Relaxed structures from a DFT study of the reaction O-H* + Ga(iPr)3 → O-Ga(iPr)2* + C3H8 (first ligand exchange) on hydroxylated β-Ga2O3(010), with 5.8 terminal OH and 5.8 bridging OH per nm²

They can include metastable forms and reference structures, such as a clean host or a free molecule. Learned potentials proposed many of the starting structures, and made any amorphous part.

A molecule (C9GaH21), relaxed in r2SCAN+rVV10:
31
C9GaH21
Ga -0.327 -0.266 0.153
C 1.424 -0.932 -2.064
C 0.376 -1.584 -1.158
C 0.954 -2.819 -0.465
H 2.282 -0.575 -1.488
H 1.809 -1.647 -2.801
H 1.024 -0.079 -2.618
H -0.468 -1.903 -1.782
H 1.796 -2.557 0.179
H 1.326 -3.545 -1.199
H 0.215 -3.336 0.153
C -2.673 1.162 1.229
C -2.247 0.238 0.092
C -2.542 0.87 -1.273
H -3.734 1.428 1.155
H -2.108 2.099 1.214
H -2.516 0.708 2.211
H -2.821 -0.695 0.159
H -2.283 0.206 -2.102
H -3.605 1.12 -1.375
H -1.986 1.803 -1.412
C 1.229 2.049 0.672
C 0.891 0.725 1.371
C 2.165 -0.015 1.771
H 1.861 2.68 1.309
H 1.782 1.884 -0.257
H 0.337 2.632 0.425
H 0.32 0.961 2.277
H 2.766 -0.277 0.896
H 2.798 0.605 2.418
H 1.955 -0.941 2.311

A slab (C9Ga49H53O88), relaxed in r2SCAN+rVV10 with the first 64 atoms held:
199
Lattice="11.595 0 0 -2.9132 11.8541 0 0 0 30" pbc="T T F"
H 0.086 2.013 6
H 5.876 2.017 6.003
H 3.481 5.823 6.08
H 9.279 5.826 6.08
H 0.776 6.104 6.14
H 6.575 6.106 6.142
H 3.143 9.469 6.338
H 8.938 9.467 6.337
O 2.661 6.245 6.365
O 8.458 6.245 6.366
O -0.102 5.953 6.536
O 5.697 5.956 6.537
O 2.764 10.25 6.752
O 8.56 10.249 6.75
O -0.211 1.915 6.909
O 5.583 1.913 6.912
H -0.789 7.461 7.335
H 5.008 7.463 7.335
H 4.661 0.448 7.402
H 10.461 0.448 7.402
H -1.98 11.414 7.382
H 3.818 11.414 7.382
H 4.384 3.201 7.571
H 10.173 3.206 7.567
Ga 0.117 4.928 8.009
Ga 5.914 4.929 8.009
Ga 2.827 6.977 7.999
Ga 8.624 6.977 8
O 1.466 0.061 8.066
O 7.263 0.061 8.067
O -1.32 7.886 8.054
O 4.477 7.888 8.054
O 1.3 11.826 8.139
O 7.098 11.827 8.137
O 1.547 3.789 8.156
O 7.344 3.789 8.156
O 4.306 3.982 8.152
O 10.102 3.982 8.155
O 1.374 8.075 8.207
O 7.172 8.075 8.207
Ga 1.709 9.922 8.244
Ga 7.506 9.922 8.243
Ga 1.116 1.959 8.26
Ga 6.912 1.959 8.261
Ga 2.921 4.041 9.534
Ga 8.717 4.042 9.535
Ga 4.236 1.048 9.645
Ga 10.034 1.049 9.644
O 2.686 2.036 9.598
O 8.483 2.036 9.598
O 0.06 5.902 9.586
O 5.857 5.903 9.587
O 2.857 5.961 9.554
O 8.654 5.961 9.555
Ga -0.029 7.827 9.558
Ga 5.768 7.827 9.558
O 0.17 9.835 9.603
O 5.967 9.835 9.604
Ga -1.381 10.825 9.586
Ga 4.416 10.825 9.586
O 2.834 9.941 9.747
O 8.632 9.941 9.747
O 0.026 1.931 9.768
O 5.823 1.93 9.769
O -1.287 7.879 11.039
O 4.512 7.877 11.045
O 1.541 3.85 11.135
O 7.337 3.85 11.134
O 4.148 3.985 11.055
O 9.944 3.978 11.056
Ga -0.039 4.839 11.073
Ga 5.762 4.846 11.083
Ga 2.903 7.006 11.065
Ga 8.699 7.007 11.066
O 1.332 8.01 11.134
O 7.13 8.012 11.138
O 4.273 0.049 11.186
O 10.075 0.05 11.19
Ga 1.325 1.874 11.22
Ga 7.126 1.875 11.216
Ga 1.545 9.991 11.209
Ga 7.345 9.992 11.214
O -1.405 11.818 11.155
O 4.394 11.818 11.153
Ga 2.979 4.054 12.572
Ga 8.775 4.052 12.576
O 0.039 5.884 12.585
O 5.841 5.889 12.6
O 2.81 5.97 12.586
O 8.609 5.966 12.579
Ga -0.114 7.807 12.562
Ga 5.684 7.81 12.573
O 0.091 9.802 12.634
O 5.893 9.802 12.643
Ga 4.35 1.07 12.722
Ga 10.15 1.064 12.735
O 0.166 1.937 12.748
O 5.964 1.933 12.742
O 2.773 2.066 12.658
O 8.572 2.062 12.656
O 2.707 9.938 12.736
O 8.502 9.94 12.748
Ga -1.479 10.806 12.704
Ga 4.321 10.803 12.7
O 4.26 4.024 14.028
O 10.054 4.014 14.046
O -1.406 7.837 14.005
O 4.394 7.856 14.02
Ga 0.054 4.862 14.11
Ga 5.862 4.878 14.134
Ga 2.805 6.998 14.105
Ga 8.588 6.977 14.111
O 1.243 7.967 14.143
O 4.276 0.043 14.245
Ga 1.425 1.887 14.243
Ga 7.226 1.883 14.229
O 1.633 3.912 14.187
O 7.428 3.911 14.173
O 7.031 7.951 14.157
Ga 1.437 9.969 14.218
Ga 7.234 9.97 14.235
O -1.423 11.823 14.248
O 4.377 11.814 14.245
O 10.076 0.051 14.267
Ga 5.494 7.847 15.549
Ga -0.32 7.87 15.521
O 0.037 2.02 15.634
O 5.839 2.005 15.637
O 2.794 2.142 15.631
O 8.571 2.152 15.626
Ga 3.185 3.987 15.553
Ga 8.94 4.009 15.559
O 0.149 5.937 15.645
O 8.653 5.926 15.632
O 0.04 9.71 15.573
O 5.844 9.696 15.591
O 2.746 5.947 15.67
O 5.863 5.94 15.653
O 2.734 9.894 15.719
O 8.541 9.888 15.73
Ga 4.237 1.027 15.812
Ga 10.025 1.059 15.834
Ga -1.412 10.809 15.803
Ga 4.39 10.794 15.797
H 1.099 5.907 15.916
H 9.151 6.432 16.34
H 5.383 5.485 16.393
H 3.291 6.436 16.367
H 2.202 10.282 16.449
H 6.31 2.089 16.481
H 0.429 2.243 16.491
H 8.006 10.291 16.454
O 4.208 4.324 17.035
O -1.362 7.525 16.996
O 4.367 7.54 16.983
O 9.925 4.096 17.146
H -1.072 4.855 17.055
O 4.465 0.029 17.298
O 7.359 11.85 17.274
O -1.238 11.585 17.413
O 4.523 11.594 17.399
H -1.739 8.283 17.453
H 4.066 8.305 17.48
H 4.419 3.591 17.619
H 7.028 3.609 17.619
H 0.682 11.741 17.715
H 6.508 11.711 17.722
H -2.093 11.828 17.791
H 3.658 11.795 17.781
H 0.876 3.71 17.871
H 7.701 6.283 18.001
H 0.371 2.07 18.365
H 6.166 2.248 18.404
H 8.586 1.785 18.479
C 6.89 3.069 18.567
C 0.776 3.025 18.725
H 1.791 2.815 19.089
C 7.772 6.431 19.083
C 8.194 2.549 19.16
H 6.398 3.777 19.24
Ga 9.58 3.993 19.223
H 9.899 6.477 19.305
H 7.668 7.51 19.275
H 6.889 5.958 19.523
C 9.063 5.874 19.682
C -0.13 3.591 19.816
H 0.29 4.556 20.131
H 7.136 1.103 20.408
C 7.908 1.879 20.503
H 11.136 1.653 20.747
H 8.795 1.405 20.925
C -0.105 2.651 21.023
H 7.542 2.599 21.241
C 9.041 6.014 21.207
H 0.908 2.53 21.427
H 8.863 7.051 21.52
H 8.242 5.41 21.651
H 9.982 5.695 21.663
H 10.853 3.005 21.838

A slab (C9Ga49H53O88), relaxed in r2SCAN+rVV10 with the first 64 atoms held:
199
Lattice="11.595 0 0 -2.9132 11.8541 0 0 0 30" pbc="T T F"
H 0.086 2.013 6
H 5.876 2.017 6.003
H 3.481 5.823 6.08
H 9.279 5.826 6.08
H 0.776 6.104 6.14
H 6.575 6.106 6.142
H 3.143 9.469 6.338
H 8.938 9.467 6.337
O 2.661 6.245 6.365
O 8.458 6.245 6.366
O -0.102 5.953 6.536
O 5.697 5.956 6.537
O 2.764 10.25 6.752
O 8.56 10.249 6.75
O -0.211 1.915 6.909
O 5.583 1.913 6.912
H -0.789 7.461 7.335
H 5.008 7.463 7.335
H 4.661 0.448 7.402
H 10.461 0.448 7.402
H -1.98 11.414 7.382
H 3.818 11.414 7.382
H 4.384 3.201 7.571
H 10.173 3.206 7.567
Ga 0.117 4.928 8.009
Ga 5.914 4.929 8.009
Ga 2.827 6.977 7.999
Ga 8.624 6.977 8
O 1.466 0.061 8.066
O 7.263 0.061 8.067
O -1.32 7.886 8.054
O 4.477 7.888 8.054
O 1.3 11.826 8.139
O 7.098 11.827 8.137
O 1.547 3.789 8.156
O 7.344 3.789 8.156
O 4.306 3.982 8.152
O 10.102 3.982 8.155
O 1.374 8.075 8.207
O 7.172 8.075 8.207
Ga 1.709 9.922 8.244
Ga 7.506 9.922 8.243
Ga 1.116 1.959 8.26
Ga 6.912 1.959 8.261
Ga 2.921 4.041 9.534
Ga 8.717 4.042 9.535
Ga 4.236 1.048 9.645
Ga 10.034 1.049 9.644
O 2.686 2.036 9.598
O 8.483 2.036 9.598
O 0.06 5.902 9.586
O 5.857 5.903 9.587
O 2.857 5.961 9.554
O 8.654 5.961 9.555
Ga -0.029 7.827 9.558
Ga 5.768 7.827 9.558
O 0.17 9.835 9.603
O 5.967 9.835 9.604
Ga -1.381 10.825 9.586
Ga 4.416 10.825 9.586
O 2.834 9.941 9.747
O 8.632 9.941 9.747
O 0.026 1.931 9.768
O 5.823 1.93 9.769
O 4.149 3.982 11.05
O 9.949 3.978 11.049
O -1.293 7.879 11.039
O 4.507 7.877 11.042
O 7.341 3.847 11.135
O 1.54 3.85 11.134
Ga -0.036 4.843 11.074
Ga 5.764 4.838 11.07
Ga 2.898 7.002 11.073
Ga 8.696 6.998 11.076
O 1.331 8.014 11.138
O 7.128 8.009 11.139
O -1.405 11.82 11.15
O 10.075 0.046 11.186
O 4.275 0.05 11.189
Ga 1.328 1.875 11.217
Ga 7.126 1.869 11.222
Ga 1.552 9.994 11.214
Ga 7.345 9.988 11.21
O 4.397 11.814 11.158
Ga 8.789 4.036 12.568
Ga 2.984 4.05 12.566
O 0.043 5.902 12.579
O 5.847 5.892 12.577
O 2.809 5.966 12.595
O 8.618 5.953 12.595
Ga -0.123 7.82 12.562
Ga 5.673 7.811 12.568
O 0.095 9.804 12.642
O 5.89 9.798 12.644
Ga 4.355 1.071 12.73
Ga 10.148 1.058 12.73
O 0.163 1.933 12.749
O 5.973 1.925 12.748
O 2.773 2.063 12.65
O 8.574 2.056 12.658
O 2.709 9.945 12.747
O 8.505 9.935 12.739
Ga -1.479 10.805 12.693
Ga 4.323 10.813 12.714
O 4.276 4.001 14.012
O 10.092 3.985 14.014
O 4.386 7.847 14.02
O -1.417 7.864 14.007
Ga 0.071 4.893 14.103
Ga 5.869 4.876 14.097
Ga 2.797 6.97 14.137
Ga 8.602 6.959 14.134
O 10.078 0.024 14.249
Ga 1.417 1.903 14.231
O 1.625 3.908 14.171
O 7.435 3.9 14.185
O 7.044 7.939 14.157
O 1.244 7.964 14.162
Ga 7.237 9.945 14.225
Ga 1.446 9.973 14.232
O -1.427 11.83 14.23
O 4.273 0.043 14.253
Ga 7.221 1.89 14.265
O 4.372 11.824 14.266
Ga 3.184 4 15.535
Ga 8.99 4.001 15.533
Ga 5.497 7.839 15.537
Ga -0.303 7.871 15.518
O 2.775 2.155 15.613
O 8.627 2.152 15.623
O 5.908 5.946 15.608
O 0.108 5.981 15.607
O 0.035 9.719 15.595
O 5.836 9.685 15.576
O 5.844 1.961 15.661
O 2.855 5.899 15.664
O 8.672 5.889 15.665
O 2.733 9.903 15.742
O 8.539 9.871 15.742
Ga 4.22 1.043 15.816
Ga 10.027 0.995 15.828
O 0.091 1.938 15.779
Ga -1.425 10.804 15.768
Ga 4.392 10.793 15.812
H 5.785 2.739 16.25
H -0.34 5.513 16.347
H 5.472 5.459 16.346
H 3.369 6.398 16.364
H 9.186 6.406 16.357
H 7.985 10.315 16.439
H 0.667 1.517 16.46
H 2.2 10.309 16.467
H -0.679 3.373 16.761
O 4.517 4.016 16.858
O 10.282 4.095 16.927
O -1.385 7.549 16.987
O 4.448 7.508 17.027
O 7.314 11.738 17.242
O -1.402 11.844 17.259
O 1.491 11.851 17.276
H -1.84 8.311 17.355
O 4.586 11.525 17.44
H 1.331 4.356 17.498
H 4.111 8.279 17.493
H 7.445 4.19 17.552
H 6.711 0.137 17.741
H 6.442 11.622 17.664
H 0.628 11.739 17.703
H 4.216 4.049 17.771
H -2.204 11.719 17.789
H 8.596 6.265 18.416
C 1.53 4.629 18.545
H 6.366 5.171 18.535
H 2.419 5.278 18.544
C 7.29 4.58 18.571
H 0.361 1.828 18.742
H 0.19 6.293 18.689
H 9.425 1.951 18.879
Ga 10.18 4.365 19.027
H 1.793 3.708 19.073
C 8.47 5.402 19.08
H 7.1 3.706 19.202
C 0.338 5.332 19.199
C 10.051 2.459 19.628
C -0.193 1.752 19.682
H 11.296 0.683 19.917
H 0.446 2.188 20.457
C 8.166 5.945 20.479
H 7.224 6.509 20.499
C 0.659 5.619 20.668
H 1.591 6.189 20.78
H 8.954 6.616 20.831
C 9.346 2.335 20.981
H 8.336 2.749 20.962
H 0.783 4.692 21.237
H 8.072 5.142 21.214
H -0.133 6.194 21.154
H 9.264 1.287 21.297
H 9.898 2.862 21.767

A slab (C9Ga49H53O88), relaxed in r2SCAN+rVV10 with the first 64 atoms held:
199
Lattice="11.595 0 0 -2.9132 11.8541 0 0 0 30" pbc="T T F"
H 0.086 2.013 6
H 5.876 2.017 6.003
H 3.481 5.823 6.08
H 9.279 5.826 6.08
H 0.776 6.104 6.14
H 6.575 6.106 6.142
H 3.143 9.469 6.338
H 8.938 9.467 6.337
O 2.661 6.245 6.365
O 8.458 6.245 6.366
O -0.102 5.953 6.536
O 5.697 5.956 6.537
O 2.764 10.25 6.752
O 8.56 10.249 6.75
O -0.211 1.915 6.909
O 5.583 1.913 6.912
H -0.789 7.461 7.335
H 5.008 7.463 7.335
H 4.661 0.448 7.402
H 10.461 0.448 7.402
H -1.98 11.414 7.382
H 3.818 11.414 7.382
H 4.384 3.201 7.571
H 10.173 3.206 7.567
Ga 0.117 4.928 8.009
Ga 5.914 4.929 8.009
Ga 2.827 6.977 7.999
Ga 8.624 6.977 8
O 1.466 0.061 8.066
O 7.263 0.061 8.067
O -1.32 7.886 8.054
O 4.477 7.888 8.054
O 1.3 11.826 8.139
O 7.098 11.827 8.137
O 1.547 3.789 8.156
O 7.344 3.789 8.156
O 4.306 3.982 8.152
O 10.102 3.982 8.155
O 1.374 8.075 8.207
O 7.172 8.075 8.207
Ga 1.709 9.922 8.244
Ga 7.506 9.922 8.243
Ga 1.116 1.959 8.26
Ga 6.912 1.959 8.261
Ga 2.921 4.041 9.534
Ga 8.717 4.042 9.535
Ga 4.236 1.048 9.645
Ga 10.034 1.049 9.644
O 2.686 2.036 9.598
O 8.483 2.036 9.598
O 0.06 5.902 9.586
O 5.857 5.903 9.587
O 2.857 5.961 9.554
O 8.654 5.961 9.555
Ga -0.029 7.827 9.558
Ga 5.768 7.827 9.558
O 0.17 9.835 9.603
O 5.967 9.835 9.604
Ga -1.381 10.825 9.586
Ga 4.416 10.825 9.586
O 2.834 9.941 9.747
O 8.632 9.941 9.747
O 0.026 1.931 9.768
O 5.823 1.93 9.769
O 4.15 3.982 11.048
O -1.293 7.88 11.037
O 4.506 7.877 11.041
O 7.342 3.845 11.137
O 1.539 3.851 11.132
O 9.949 3.977 11.052
Ga -0.037 4.843 11.074
Ga 5.765 4.837 11.071
Ga 2.898 7.003 11.072
Ga 8.696 6.999 11.075
O 1.331 8.015 11.139
O 7.127 8.008 11.138
O -1.406 11.82 11.149
O 10.075 0.046 11.185
O 4.275 0.052 11.19
Ga 1.328 1.875 11.217
Ga 7.125 1.87 11.223
Ga 1.551 9.995 11.214
Ga 7.343 9.987 11.209
O 4.397 11.815 11.157
O 2.773 2.064 12.65
Ga 8.792 4.036 12.576
Ga 2.982 4.052 12.561
O 0.04 5.902 12.58
O 5.847 5.89 12.578
O 2.805 5.966 12.594
O 8.617 5.952 12.592
Ga -0.124 7.821 12.561
Ga 5.671 7.808 12.568
O 0.094 9.806 12.642
O 5.888 9.797 12.643
Ga 4.355 1.072 12.733
Ga 10.149 1.056 12.729
O 0.162 1.935 12.749
O 8.576 2.055 12.662
O 2.708 9.949 12.748
O 8.503 9.934 12.737
Ga -1.481 10.804 12.692
Ga 4.323 10.814 12.714
O 5.976 1.923 12.752
O 4.278 4.002 14.004
O 10.086 3.989 14.031
O 4.38 7.844 14.016
O -1.423 7.868 13.998
Ga 0.066 4.896 14.107
Ga 5.874 4.872 14.098
Ga 2.789 6.97 14.137
Ga 8.599 6.957 14.131
O 10.082 0.023 14.247
Ga 1.416 1.903 14.23
O 1.622 3.911 14.168
O 7.438 3.898 14.187
O 7.04 7.937 14.154
O 1.238 7.966 14.16
Ga 7.236 9.942 14.223
Ga 1.442 9.976 14.233
O -1.426 11.83 14.227
O 4.275 0.048 14.259
Ga 7.232 1.891 14.264
O 4.377 11.825 14.267
Ga 3.185 4.003 15.517
Ga 5.49 7.837 15.533
Ga -0.317 7.872 15.514
O 2.775 2.159 15.611
O 8.637 2.153 15.633
Ga 8.984 4.008 15.559
O 5.898 5.944 15.609
O 0.099 5.986 15.61
O 0.032 9.717 15.598
O 5.834 9.682 15.573
O 5.85 1.968 15.657
O 2.834 5.899 15.667
O 8.666 5.898 15.665
O 2.73 9.903 15.741
O 8.539 9.871 15.74
Ga 10.038 0.997 15.824
Ga 4.224 1.053 15.821
O 0.095 1.941 15.781
Ga -1.425 10.807 15.768
Ga 4.391 10.79 15.809
H 5.862 2.7 16.298
H -0.364 5.508 16.34
H 5.457 5.46 16.348
H 9.182 6.433 16.35
H 3.359 6.402 16.359
H 7.983 10.324 16.432
H 0.671 1.519 16.463
H 2.198 10.31 16.466
H -0.662 3.418 16.837
O 4.475 4.038 16.873
O 10.3 4.149 16.947
O 4.421 7.512 17.011
O -1.436 7.56 16.961
O 7.315 11.717 17.226
O 4.411 0.004 17.278
H 7.541 4.11 17.347
H -1.917 8.325 17.286
O -1.408 11.852 17.255
O 4.583 11.514 17.442
H 4.076 8.282 17.471
H 6.44 11.591 17.641
H 0.639 11.751 17.713
H 6.696 0.101 17.753
H 4.166 4.106 17.78
H -2.214 11.725 17.777
H 0.431 6.112 18.304
H 7.426 6.38 18.323
H 0.683 2.675 18.504
C 7.631 4.21 18.454
H 5.892 5.555 18.603
H 5.849 2.952 18.748
H 9.945 1.679 18.795
H 7.382 2.068 18.786
C 6.966 5.53 18.833
Ga 9.596 4.181 18.943
C 6.901 3.011 19.058
H 9.813 6.687 19.339
C 0.259 6.061 19.382
C 0.263 2.356 19.467
C 10.331 2.41 19.516
H 0.643 1.343 19.662
C -1.212 5.837 19.73
H 0.89 5.259 19.779
H 0.633 7 19.811
H 7.063 5.713 19.908
H 6.902 3.072 20.15
H 0.702 3.006 20.229
C 9.853 1.975 20.903
H 8.766 1.906 20.965
H 10.258 0.991 21.173
C -1.39 5.801 21.25
H 9.161 5.665 21.547
H 10.18 2.674 21.678
H -0.817 4.983 21.697
H -1.038 6.729 21.72

A slab (C9Ga49H53O88), relaxed in r2SCAN+rVV10 with the first 64 atoms held:
199
Lattice="11.595 0 0 -2.9132 11.8541 0 0 0 30" pbc="T T F"
H 0.086 2.013 6
H 5.876 2.017 6.003
H 3.481 5.823 6.08
H 9.279 5.826 6.08
H 0.776 6.104 6.14
H 6.575 6.106 6.142
H 3.143 9.469 6.338
H 8.938 9.467 6.337
O 2.661 6.245 6.366
O 8.458 6.245 6.366
O -0.102 5.953 6.536
O 5.697 5.956 6.538
O 8.56 10.249 6.75
O 2.764 10.25 6.752
O -0.211 1.915 6.909
O 5.583 1.913 6.912
H -0.789 7.461 7.334
H 5.008 7.463 7.335
H 4.661 0.448 7.402
H 10.461 0.448 7.402
H -1.98 11.414 7.382
H 3.818 11.414 7.382
H 4.384 3.201 7.571
H 10.173 3.206 7.567
Ga 0.117 4.928 8.009
Ga 5.914 4.929 8.009
Ga 2.827 6.977 7.999
Ga 8.624 6.977 8
O 1.466 0.061 8.066
O 7.262 0.062 8.067
O -1.32 7.886 8.054
O 4.476 7.888 8.054
O 1.3 11.826 8.138
O 7.098 11.827 8.137
O 1.547 3.789 8.156
O 7.344 3.789 8.156
O 4.306 3.982 8.152
O 10.102 3.982 8.155
O 1.374 8.075 8.206
O 7.172 8.075 8.206
Ga 1.709 9.922 8.244
Ga 7.506 9.922 8.244
Ga 1.116 1.959 8.26
Ga 6.912 1.959 8.261
Ga 2.921 4.041 9.534
Ga 8.717 4.042 9.535
Ga 4.236 1.048 9.644
Ga 10.034 1.049 9.644
O 2.686 2.036 9.598
O 8.483 2.036 9.598
O 0.06 5.902 9.586
O 5.857 5.903 9.587
O 2.857 5.961 9.554
O 8.654 5.961 9.554
Ga -0.03 7.827 9.558
Ga 5.768 7.827 9.558
O 0.17 9.834 9.603
O 5.967 9.835 9.604
Ga -1.381 10.825 9.586
Ga 4.416 10.825 9.586
O 2.834 9.941 9.747
O 8.632 9.941 9.747
O 0.026 1.931 9.768
O 5.823 1.93 9.769
O 9.949 3.977 11.049
O -1.293 7.878 11.038
O 4.506 7.877 11.042
O 7.341 3.846 11.136
O 1.54 3.85 11.134
O 4.148 3.982 11.05
Ga -0.036 4.843 11.073
Ga 5.764 4.837 11.069
Ga 2.898 7.001 11.074
Ga 8.696 6.998 11.076
O 1.331 8.013 11.139
O 7.128 8.009 11.138
O 4.275 0.05 11.189
O 10.075 0.047 11.186
Ga 1.328 1.875 11.218
Ga 7.126 1.869 11.222
Ga 1.551 9.993 11.213
Ga 7.345 9.988 11.209
O -1.404 11.82 11.15
O 4.397 11.814 11.157
Ga 8.789 4.035 12.567
Ga 2.984 4.051 12.568
O 0.043 5.901 12.579
O 5.846 5.892 12.575
O 2.808 5.966 12.598
O 8.618 5.952 12.595
Ga -0.124 7.819 12.562
Ga 5.673 7.811 12.568
O 0.094 9.803 12.643
O 5.889 9.798 12.643
Ga 4.355 1.071 12.73
Ga 10.148 1.058 12.731
O 5.973 1.924 12.748
O 2.773 2.064 12.651
O 8.573 2.055 12.658
O 2.708 9.943 12.745
O 8.505 9.937 12.738
Ga -1.478 10.807 12.695
Ga 4.322 10.811 12.712
O 0.163 1.934 12.751
O 4.279 4.002 14.011
O 10.091 3.983 14.014
O 4.384 7.846 14.02
O -1.417 7.865 14.005
Ga 0.071 4.89 14.103
Ga 5.871 4.878 14.094
Ga 2.796 6.967 14.143
Ga 8.602 6.96 14.134
O 10.078 0.025 14.25
Ga 1.418 1.906 14.234
O 1.628 3.908 14.172
O 7.434 3.897 14.186
O 7.045 7.941 14.15
O 1.242 7.963 14.166
Ga 7.238 9.945 14.222
Ga 1.443 9.971 14.231
O -1.426 11.833 14.232
O 4.272 0.041 14.25
Ga 7.22 1.887 14.266
O 4.371 11.821 14.265
Ga 3.196 3.999 15.541
Ga 8.986 4.001 15.53
Ga 5.498 7.84 15.535
Ga -0.306 7.872 15.519
O 8.626 2.149 15.624
O 2.781 2.157 15.618
O 0.108 5.98 15.604
O 5.912 5.952 15.601
O 0.031 9.72 15.597
O 5.839 9.684 15.573
O 5.848 1.953 15.664
O 2.859 5.895 15.673
O 8.672 5.891 15.663
O 2.729 9.897 15.737
O 8.54 9.872 15.738
Ga 4.223 1.037 15.815
Ga 10.029 0.995 15.828
O 0.091 1.943 15.779
Ga -1.426 10.81 15.774
Ga 4.39 10.785 15.807
H 5.771 2.743 16.237
H -0.334 5.512 16.346
H 5.487 5.459 16.342
H 3.373 6.398 16.372
H 9.181 6.407 16.36
H 7.983 10.307 16.436
H 0.666 1.528 16.466
H 2.198 10.299 16.465
H -0.691 3.369 16.76
O 4.558 4.012 16.842
O 10.271 4.091 16.927
O -1.391 7.547 16.984
O 4.451 7.508 17.027
O 7.32 11.744 17.247
O 1.483 11.846 17.275
O -1.426 11.85 17.268
H -1.831 8.309 17.37
O 4.583 11.494 17.443
H 1.39 4.148 17.496
H 7.516 4.405 17.541
H 4.125 8.277 17.503
H 6.45 11.632 17.676
H 0.623 11.741 17.707
H 6.714 0.113 17.75
H 4.276 4.03 17.761
H -2.249 11.724 17.765
H 0.324 6.235 18.373
C 1.583 4.507 18.519
H 2.529 5.07 18.498
H 8.541 1.833 18.648
C 7.352 4.714 18.584
H 6.479 5.379 18.568
H 8.721 6.354 18.706
H 11.045 1.962 18.9
Ga 10.285 4.387 19.021
C 0.44 5.375 19.045
H 1.741 3.618 19.138
H 7.069 3.811 19.131
C 8.566 5.394 19.215
C 9.039 1.779 19.621
C 10.395 2.48 19.624
H 9.125 0.717 19.886
H 8.365 2.233 20.355
C 0.79 5.921 20.43
H 1.748 6.457 20.427
C 8.277 5.686 20.69
H 7.361 6.275 20.818
H 0.03 6.619 20.791
C -0.544 2.356 21
H 0.471 2.761 21.015
H 0.875 5.123 21.173
H 9.09 6.241 21.165
H 11.111 1.309 21.325
H 8.141 4.76 21.258
H 10.479 2.891 21.765
